Calculations on a (101)-oriented surface of linzhiite (FeSi2) (11.9 Å film) with HSE06 yield a theoretical band-gap energy of 0.0 eV. In experiments on bulk FeSi2 (Cmce), the band gap is 0.88 eV (thermal gap, extrapolated to 0 K, intrinsic resistivity).
Calculations on Mg8SiSn3 in Pm-3m with PBEsol yield a shear modulus (VRH average) of 29.10 GPa, a Hill Young's modulus EH of 72.10 GPa, an elastic stiffness c11 of 80.57 GPa, an elastic stiffness c12 of 28.75 GPa, an elastic stiffness c44 of 31.45 GPa and an isotropic Poisson ratio (VRH) of 0.239.
Calculations on the neutral F_{i} defect in Ge7S2Se3Te2 in Cm (42-atom cell) with r2SCAN yield a largest displacement of a host atom of 0.875 Å.
With SevenNet-l3i5+D3(BJ) (machine-learned potential), we obtain for Au4SiO4 in P42/n (remark: doubtful: it relaxed to a cell whose proportions differ from the given one's by over 8%) a shear modulus (VRH average) of 19.65 GPa, a Hill Young's modulus EH of 55.67 GPa, an elastic stiffness c11 of 128.6 GPa, an elastic stiffness c12 of 89.24 GPa, an elastic stiffness c13 of 109.5 GPa and an elastic stiffness c33 of 145.9 GPa.
Calculations on CsRbH2BrCl3 in C2 with rSCAN yield a theoretical band-gap energy of 5.3 eV.
With LDA, we obtain for the (11-20) surface of IrPd5 in P-6m2 (5.5 Å film) a mean density of states in a window of roughly ±0.2 eV centred on EF of 1.994 states/eV per atom.
With LDA, we obtain for a (0001) film of Co (about 10 Å thick, with Rh for the outermost Co) a mean density of states in a window of roughly ±0.2 eV centred on EF of 1.514 states/eV per atom, a spin polarization around the Fermi energy of -2.69 % and a maximum spin magnetic moment on a single atom of 1.597 μ_B.
With PBEsol, we obtain for a (11-20)-oriented surface of HgGa4As4S in R3m (4.0 Å film) (remark: doubtful: the cells may differ in a second way, such as a distortion that only some of them made, so their differences needn't come from the stated change) a CBM depth below vacuum of 3.9 eV.